Calculated properties

At the r2SCAN+D4 level, orthorhombic VSr3Se5 (#62) shows an E_f of -1.76 eV per atom.
According to r2SCANh, triclinic Cd5Mg17CuTlS24 (#1) has an E_f of -1.38 eV per atom.
At the r2SCANh level, Sr5Cu12GeSi6Se24 (C2) shows an E_f of -0.80 eV per atom.
At the r2SCAN meta-GGA level, Hf12PbGe5C6 (P-62m) shows an E_f of -0.85 eV per atom.
At the r2SCAN meta-GGA level, rhombohedral AlFe4Si3 (#146) shows an E_f of -0.26 eV per atom.
At the r2SCAN meta-GGA level, Cd4B6O13 (I-43m) shows an E_f of -2.15 eV per atom.
According to r2SCAN meta-GGA, tetragonal Ni9LaGe2 (#141) has an E_f of -0.29 eV per atom.
According to r2SCAN meta-GGA, orthorhombic yttrium oxytelluride (#38) has an E_f of -3.23 eV per atom.